First-principles data

Crystal; Symmetry; Case; Theory; Remark; Result
PdPtGe; Pm; Zn substituting for Pd (site 1 of 3), 11.1% Zn; DFT (PBEsol); -; density of states N(E) averaged over approximately EF ± 0.4 eV 0.186 states/eV per atom
CaZn5; P6/mmm; -; DFT (PBEsol); doubtful; density of states N(E) averaged over approximately EF ± 0.4 eV 0.340 states/eV per atom
WMoC; I-4m2; neutral W vacancy, 30-atom cell; r2SCAN meta-GGA; -; density of states N(E) averaged over approximately EF ± 0.4 eV 0.452 states/eV per atom
TiZr3SSe7; P3m1; neutral zirconium-site vacancy (V_Zr) (site 2 of 3), 36-atom cell; r2SCAN meta-GGA; -; density of states N(E) averaged over approximately EF ± 0.4 eV 0.367 states/eV per atom
TaNbN; P31m; Sb substituting for Ta, 16.7% Sb; r2SCAN meta-GGA; -; density of states N(E) averaged over approximately EF ± 0.4 eV 0.364 states/eV per atom
TiCoNi2Si2; Pmc21; -; DFT-LDA; -; "density of states N(E) averaged over approximately EF ± 0.4 eV 0.783 states/eV per atom; shear modulus (VRH average) 57.75 GPa; Hill Young's modulus EH 158.5 GPa"
TiVSiGe; Pmm2; silicon-site indium (In_Si), 12.5% In; DFT-LDA; -; density of states N(E) averaged over approximately EF ± 0.4 eV 0.689 states/eV per atom
Ti2SeS; Imm2; -; GFN1-xTB (tight binding); -; density of states N(E) averaged over approximately EF ± 0.4 eV 2.835 states/eV per atom
ruthenium oxide; P42/mnm; oxygen-site nitrogen (N_O), 1 in 16; DFT (PBEsol); -; density of states N(E) averaged over approximately EF ± 0.4 eV 0.670 states/eV per atom
ordered Ba0.5Sr0.5; Pm-3m; -; DFT (PBE); -; "density of states N(E) averaged over approximately EF ± 0.4 eV 1.521 states/eV per atom; shear modulus (VRH average) 5.50 GPa; Hill Young's modulus EH 13.95 GPa; alloy formation energy referenced to the Im-3m phases of strontium and barium 2.591 meV per atom; VRH Poisson's ratio 0.267"
ordered W0.375Mo0.625; C2/m; neutral molybdenum-on-tungsten antisite defect (Mo_W) (next to 4 Mo and 4 W), 32-atom cell; DFT (PBE); -; density of states N(E) averaged over approximately EF ± 0.4 eV 0.578 states/eV per atom
ordered Hf0.625Zr0.375Si; C2; -; PW91; -; density of states N(E) averaged over approximately EF ± 0.4 eV 0.325 states/eV per atom